## AgCu2PO4 (space group P4/nmm)
r2SCAN+rVV10 results
formation energy from the elements: -1.25 eV/atom

## orthorhombic Ta3Ru5 (space group Pbam, no. 55)
r2SCAN meta-GGA results
formation energy from the elements: -0.40 eV/atom

## triclinic Cr2PoTe2 (space group P-1, no. 2)
r2SCAN meta-GGA results
formation energy from the elements: -0.37 eV/atom

## monoclinic V2WO7 (space group P21/c, no. 14)
r2SCAN+U+rVV10 results
formation energy from the elements: -2.32 eV/atom

## monoclinic Ba2PdMoTe4 (space group P21/m, no. 11)
r2SCAN meta-GGA results
formation energy from the elements: -1.11 eV/atom

## rhombohedral FeSeF7 (space group R-3m, no. 166)
r2SCAN+U+rVV10 results
formation energy from the elements: -2.03 eV/atom

## ScAg3GaBi3 (space group P63/mmc)
r2SCAN+rVV10 results
formation energy from the elements: 0.01 eV/atom

## monoclinic Ba3BiO6 (space group P21/c, no. 14)
r2SCAN meta-GGA results
formation energy from the elements: -2.13 eV/atom

## orthorhombic LiGa2VN4 (space group Pmn21, no. 31)
r2SCAN meta-GGA results
formation energy from the elements: -0.79 eV/atom

## LuVBi2 (space group I4/mmm)
r2SCAN+rVV10 results
formation energy from the elements: -0.18 eV/atom

## monoclinic Cu4PtO5 (space group C2/m, no. 12)
r2SCAN+U+rVV10 results
formation energy from the elements: -0.68 eV/atom

## rhombohedral Rb7InGe8Te12 (space group R3, no. 146)
r2SCAN+rVV10 results
formation energy from the elements: -0.49 eV/atom

## monoclinic VB2O4 (space group P21/c, no. 14)
r2SCAN+U results
formation energy from the elements: -2.43 eV/atom

## orthorhombic MnTh2N3 (space group Immm, no. 71)
r2SCAN meta-GGA results
formation energy from the elements: -1.56 eV/atom

## beta-K2SO4-type dibarium silicate
r2SCAN meta-GGA results
formation energy from the elements: -3.26 eV/atom
measured: formation enthalpy -2287.8 kJ/mol (298 K)

## triclinic ordered Mg0.25Hg0.75O (space group P-1, no. 2)
r2SCAN+rVV10 results
formation energy from the elements: -1.02 eV/atom